YSiBr (P-3m1)
functional: r2SCAN+rVV10
formation energy from the elements: -1.4 eV per atom

Ag₅Ba (P6/mmm)
functional: DFT (r2SCAN)
total magnetic moment per atom: 0.0 μ_B/atom

Bi₂Pt₄Si (P4/nmm)
functional: r2SCAN+rVV10
formation energy from the elements: -0.4 eV per atom

La₂S₄Sn (Cc)
functional: r2SCAN+rVV10
min. optical phonon freq. (Γ point): 37 cm⁻¹
wavenumber of the highest vibrational mode at the Brillouin zone center with TO–LO splitting: 303 cm⁻¹

MnSbS2Br (C2/m)
functional: r2SCAN+rVV10
DOS effective mass of electrons mde: 1.51 mₑ
lightest principal electron mass: 0.22 mₑ
m*e along the heaviest axis: 5.84 mₑ
CB to CB+1 separation ΔE at the CBM k-point: 0.69 eV
DOS effective mass md* for holes: 1.95 mₑ
effective hole mass mh* along the direction of smallest mass: 0.54 mₑ

gamma′-Fe4N (Pm-3m)
functional: DFT-PBE
density: 7.24 g/cm³
decomposition energy (negative if stable): 20 meV atom⁻¹
crystal binding energy relative to isolated atoms: 5.02 eV per atom
total DOS at the Fermi energy: 0.87 per eV per atom
expt.: density = 7.21 g/cm³ (roaldite, γ')

CdI₄Pb (C2/m)
functional: hybrid DFT (HSE06)
theoretical VBM–CBM gap: 2.8 eV

B1 BrK
functional: G0W0 with spin-orbit coupling
theoretical VBM–CBM gap: 7.4 eV
expt.: band gap = 7.5 eV (rock-salt, approximate)

α-TiNI (Pmmn)
functional: r2SCAN+D4
exfoliation energy: 12.8 meV/Å^2

NaMoO3 (Pm-3m)
functional: r2SCAN+rVV10
density: 4.83 g/cm³
decomposition energy (negative if stable): 6 meV atom⁻¹
crystal binding energy relative to isolated atoms: 5.36 eV per atom
total DOS at the Fermi energy: 0.21 per eV per atom

Cd₂I₃SbSe₂ (R3m)
functional: DFT (r2SCAN)
total (electronic + ionic) dielectric constant: 65

Bi₂TeY (Cmcm)
functional: rev-vdW-DF2
volume: 31 Å^3/atom